Simulation summary

We ran r2SCAN-D4/SMD//B3LYP-D4 on the Si(OH)3-NHSiH3 + NH4⁺/HF2⁻ reaction in water (Si–N cleavage, silicon nitride cluster model) (extra explicit H2O: 3, etchant: 1 mol/L, preassociated, mechanism: associative) (remark: this method missed its lab check; ωB97M-V's Si-N barriers are far below those from measured etch rates) and found that its Gibbs free energy barrier at 25 °C (largest rise from the reactants or any preceding minimum) is 47.1 kJ mol⁻¹ and its base-10 logarithm of the per-bond Eyring rate in s⁻¹ at 25 °C and a pre-associated etchant concentration of 1 mol L⁻¹ is 4.5.

We ran ωB97M-V/C-PCM//B3LYP-D4 on Sn silicate Sn-O bond cleavage by HF (Sn(OH)3-OSi(OH)3 cluster, water as solvent) (with 3 more explicit water molecules and 1 mol dm⁻³ etchant, entering group attaches to the metal first, not the most favourable route found) (remark: this method missed its lab check; the metal has fewer neighbors than in many solids, so may react far more easily than its film; the metal may hold too few waters; ωB97M-V's barriers on metals are below measured ones; forms with a further bridge, which can be much lower, were left out) and found that its Gibbs free energy barrier at 25 °C (largest rise from the reactants or any preceding minimum) is 51.6 kJ mol⁻¹.

We ran r2SCAN-D4/SMD//B3LYP-D4 on the H3PO4-aided aqueous reaction of water with the SiO2 model cluster Si(OSiH3)2(OH)-OSiH3 that breaks the Si–O bond (3 additional explicit H₂O, etchant at 1 mol L⁻¹, alternative pathway (associative) rather than the lowest found) (remark: this method missed its lab check) and found that its Gibbs free energy barrier at 25 °C (largest rise from the reactants or any preceding minimum) is 85.5 kJ mol⁻¹.

We ran r2SCAN-D4/SMD//B3LYP-D4 on the GeH(GeH3)F–H + HF reaction in water (Ge–H cleavage, germanium cluster model) (3 added explicit waters, c(etchant) = 1 mol/L, along the associative path) (remark: this method missed its lab check; ωB97M-V's barriers for Ge and SiGe are far above those from measured etch rates) and found that its Gibbs free energy barrier at 25 °C (largest rise from the reactants or any preceding minimum) is 105.3 kJ mol⁻¹ and its per-bond log10 TST rate (rate in s⁻¹) for 1 M etchant at T = 25 °C is -5.7.

When the Al-O bond-breaking step in the wet etch of Al(OH)2(H2O)-OSi(OH)3 (cluster model of Al silicate) by aqueous HF with H3O⁺ (1 M pre-complexed etchant, +3 explicit H2O, new metal-ligand bond forms first) is calculated with PBE0-D3(BJ)/SMD//B3LYP-D4 (remark: this method missed its lab check; the metal has fewer neighbors than in many solids, so may react far more easily than its film; the metal may hold too few waters; ωB97M-V's barriers on metals are below measured ones; forms with a further bridge, which can be much lower, were left out), the Gibbs free energy barrier at 25 °C (largest rise from the reactants or any preceding minimum) is 63.5 kJ mol⁻¹ and the base-10 logarithm of the per-bond Eyring rate in s⁻¹ at 25 °C and a pre-associated etchant concentration of 1 mol L⁻¹ is 1.7.

When the aqueous cleavage of the Si-H bond of Si(OSiH3)3-H (a cluster model of silicon's native oxide) by F⁻ (3 further explicit waters, etchant at 1 mol/L, associative path) is calculated with r2SCAN-D4/SMD//B3LYP-D4 (remark: this method missed its lab check), the Gibbs free energy barrier at 25 °C (largest rise from the reactants or any preceding minimum) is 63.8 kJ mol⁻¹ and the per-bond log10 TST rate (rate in s⁻¹) for 1 M etchant at T = 25 °C is 1.6.

When Si–N bond cleavage by aqueous HF2⁻ in the silicon nitride cluster model Si(NH2)F2-NHSiH3 (3 added explicit waters, c(etchant) = 1 mol/L, along the associative path) is calculated with PBE0-D3(BJ)/SMD//B3LYP-D4 (remark: this method missed its lab check; ωB97M-V's Si-N barriers are far below those from measured etch rates), the Gibbs free energy barrier at 25 °C (largest rise from the reactants or any preceding minimum) is 37.2 kJ mol⁻¹ and the per-bond log10 TST rate (rate in s⁻¹) for 1 M etchant at T = 25 °C is 6.3.

When hydrolysis of the Si–O bond in the SiO2 cluster model Si(OSiH3)2Cl-OSiH3 by H2O in aqueous solution (associative reaction in pure water with 3 more waters included explicitly) is calculated with LC-ωPBE-D3(BJ)/SMD//B3LYP-D4 (remark: this method missed its lab check), the Gibbs free energy barrier at 25 °C (largest rise from the reactants or any preceding minimum) is 64.5 kJ mol⁻¹ and the log10(k_Eyring/s⁻¹) per bond at 25 °C in pure water is 1.5.

When Si–N bond cleavage by aqueous H2PO4⁻ in the silicon nitride cluster model Si(OH)3-NHSiH3 (3 added explicit waters, c(etchant) = 1 mol/L, along the associative path) is calculated with r2SCAN-D4/SMD//B3LYP-D4 (remark: this method missed its lab check; ωB97M-V's Si-N barriers are far below those from measured etch rates), the Gibbs free energy barrier at 25 °C (largest rise from the reactants or any preceding minimum) is 57.0 kJ mol⁻¹ and the per-bond log10 TST rate (rate in s⁻¹) for 1 M etchant at T = 25 °C is 2.8.

We ran LC-ωPBE-D3(BJ)/SMD//B3LYP-D4 on the aqueous cleavage of the Si-H bond of Si(SiH3)3-H (a cluster model of silicon) by OH⁻ with N(CH3)4⁺ (extra explicit H2O: 3, etchant: 1 mol/L, preassociated, mechanism: associative) (remark: this method missed its lab check) and found that its Gibbs free energy barrier at 25 °C (largest rise from the reactants or any preceding minimum) is 80.4 kJ mol⁻¹ and its base-10 logarithm of the per-bond Eyring rate in s⁻¹ at 25 °C and a pre-associated etchant concentration of 1 mol L⁻¹ is -1.3.

We ran ωB97M-V/SMD//B3LYP-D4 on the oxidation of the Si-Si bond in the silicon cluster model Si(SiH3)2(OH)-SiH3 by aqueous H2O2/HF (3 further explicit waters, etchant at 1 mol/L, its parts already together, an alternative to the lowest path found, multistep oxidation) (remark: this method missed its lab check) and found that its Gibbs free energy barrier at 25 °C (largest rise from the reactants or any preceding minimum) is 106.6 kJ mol⁻¹.

We ran ωB97M-V/C-PCM//B3LYP-D4 on the wet-etch reaction in which aqueous HF2⁻ breaks the Ge-Ge bond of germanium modeled as a GeH2F-GeH3 cluster (plus 3 explicit H2O, etchant conc. 1 M, proceeding directly with no adduct on a path other than the lowest found) (remark: this method missed its lab check; ωB97M-V's barriers for Ge and SiGe are far above those from measured etch rates) and found that its Gibbs free energy barrier at 25 °C (largest rise from the reactants or any preceding minimum) is 128.8 kJ mol⁻¹.